Calculated properties

Within DFT (r2SCAN), an O atom (bonded to 1 In and 3 Zn; 3.47 Å from the defect) at interstitial H (charge -1; as H on metal; nearest metals Zn at 1.6 Å, In at 2.2 Å, Zn at 2.4 Å, Zn at 3.1 Å and In at 3.3 Å) in amorphous indium-zinc oxide (1:2 In:Zn) (remark: such values missed their lab check; a learned potential made the glass; usually not the lowest form at this charge) is found to have a C_Q (e²qQ/h) of ¹⁷O of 2.35 MHz and a quadrupole asymmetry parameter η of 0.55.